DFT results

Dy3Ni2B2N3 (112) (space group I4/mmm), non-spin-polarized; DFT-r2SCAN; E_surf: 1.50 J/m²
Sb2TeS5 (space group P21/m), (101) surface; r2SCAN+rVV10; E_surf: 0.24 J/m²
grossite (CaAl4O7), (100) facet; DFT-r2SCAN; E_surf: 0.93 J/m²
BiGa26N27 (311) (space group Fm-3m); DFT-r2SCAN (remark: may be polar); E_surf: 1.33 J/m²
Ti4TaGe3 (10-12) (space group P-31m); DFT-r2SCAN; E_surf: 2.00 J/m²
Nd2Rh4In3 (150) (space group Cmce); DFT-r2SCAN; E_surf: 1.36 J/m²
Tl2Hg5Te8 (101) (space group I-4m2); r2SCAN+rVV10; E_surf: 0.28 J/m²
NaHoTe2 (0001) (space group R-3m); r2SCAN+rVV10; E_surf: 0.48 J/m²
Ba8Ga8O19 (13-1) (space group C2/m); DFT-r2SCAN (remark: perhaps lowered by a distortion); E_surf: 0.78 J/m²
TaGeSi (space group P3212), (2-1-11) surface; DFT-r2SCAN; E_surf: 1.76 J/m²
CeIrSi3 (space group I4mm), (100) surface; DFT-r2SCAN; E_surf: 1.37 J/m²
PtCd2In (10-10) (space group P63/mmc); RPBE; E_surf: 0.57 J/m²
Hf2Co3Ni4 (20-1) (space group C2/m); DFT-r2SCAN; E_surf: 2.43 J/m²
Ba2P2O7 (011) (space group Pnma), alternative termination; r2SCAN+rVV10; E_surf: 1.69 J/m²
AgAu (space group R-3m), (01-12) surface; DFT-r2SCAN; E_surf: 0.88 J/m²
PrRhIn (11-21) (space group P-62m); DFT-r2SCAN; E_surf: 1.05 J/m²